At the PBEsol+DMFT level, Bi$_\text{Si}$ (site 3 of 3) in Fe$_{11}$Si$_5$ (Pm$\bar{3}$m, no. 221) (x_Bi = 20%) shows a largest lasting magnetic moment of any d shell in the paramagnetic regime of 2.396 Bohr magnetons and a largest equal-time local magnetic moment of any d shell of 2.627 Bohr magnetons.